Simulation summary

## surface reaction Ti(C2H4)F3_ads → TiF3_ads + C2H4_ads on Al3Ti(110), Al termination
RPBE//rev-vdW-DF2 results
intrinsic activation energy of the surface step, from the adsorbed reactant: 0.79 eV

## indium gallium zinc oxide [No. 160], Si-for-Zn substitution, ordered model, charge +2, no free-carrier scattering, 1e20 defects/cm³, averaged over directions
PBEsol (partly with r²SCAN force constants) + T-matrix and Boltzmann transport results
remark: the same calculation in r2SCAN missed its lab check on dopants that give free carriers; the defect's scattering is probably a little low; the real, disordered material conducts heat much less well
phonon thermal conductivity at 300 K with mean free paths limited to 20 nm by boundary scattering: 4.47 W/(m K)
phonon thermal conductivity at 300 K with mean free paths limited to 100 nm by boundary scattering: 7.20 W/(m K)
phonon thermal conductivity at 300 K with mean free paths limited to 1000 nm by boundary scattering: 11.8 W/(m K)